Q: What does DFT-PBE give for KLiTe in P63/mmc?
A: The E_form is -1.04 eV/atom.

Q: What does DFT (r2SCAN) give for FeScO4H2 in P21, No. 4?
A: The E_form is -2.10 eV/atom.

Task: estimate the PBE+U result for Fe4F13 in Cm, No. 8.
Answer: E_form -2.44 eV/atom

Task: estimate the DFT-PBE result for Ag3Rb3As2 in R-3m, No. 166.
Answer: E_form -0.35 eV/atom